DFT results

r2SCAN gives vacancy-trapped phosphorus in Mo (Im-3m, No. 229) (P next to 14 Mo) (remark: rough, from a coarse k-mesh) a trace of the relaxation volume tensor of -5.4 Å^3.
PBEsol gives rutile TiO2 with 2 N for O and 1 O vacancy in 16 formula units (lowest arrangement found, stress-free, space group Cm, the ideal rutile cell's axes a ≤ b) (remark: the same calculation in PBEsol on the r2SCAN+rVV10 structure missed its lab check) an aa component of the electronic dielectric tensor of 7.02, a relative permittivity at optical frequencies for E ∥ b of 7.02 and a high-frequency dielectric constant along c of 8.49.
r2SCAN on r2SCAN+rVV10 geometries predicts that a surface Hf atom (bonded to 6 O, and to O of the adsorbate; 1.1 Å below the adsorbate-free surface's top heavy atom) beside reacted acetic acid (split into C2H3O2 (on Hf) and H (on O)) on hydroxylated monoclinic HfO2(001), with 7.6 bridging OH per nm² (coverage 0.95 per nm²) (remark: other products may be lower) has a ground-state Bader charge of Hf of 2.69 e and a final-state Bader charge of Hf, including the core-hole charge of 2.83 e.
rev-vdW-DF2//r2SCAN+rVV10 gives the reaction Ge2H6(g) → GeH3* + GeH3* (dissociative adsorption) at two bonded surface atoms (bare Si and bare Si) on otherwise H-covered Si(110) (1.25 nm² cell) (remark: r2SCAN+rVV10 missed its lab check on barriers; other bonds change too; the product isn't quite the equation's) an E_a,rev of 0.98 eV.